DFT results

crystal; case; theory; remark; lowest optical phonon frequency at q = 0 (44-atom cell, no non-analytic correction) [1/cm]; frequency of the highest zone-center optical mode (44 atoms per cell, no LO/TO splitting) [1/cm]
K/Ta co-substituted Sr5Ti4O13 (Ruddlesden-Popper phase, 2 K replacing Sr and 2 Ta replacing Ti in 2 f.u.); most stable arrangement identified, C2 cell fully relaxed at 0 GPa; DFT (PBEsol); not checked against measurements; 28; 861